Simulation summary

GGA-PBEsol predicts that the (110) surface of zincblende Si0.5Ge0.5 (5.9 Å thick hydrogen-passivated film) has an ionization energy of 4.68 eV.